According to DFT (r2SCAN), ordered BaHf<sub>0.5</sub>Zr<sub>0.5</sub>O<sub>3</sub> (Fm-3m, no. 225) (at 3 GPa) has a lattice constant a of 8.322 Å, a density of 7.379 g/cm³, a mean distance to the nearest neighbour of 2.246 Å and a mean distance from the Ba site to its 12 nearest neighbours of 2.942 Å.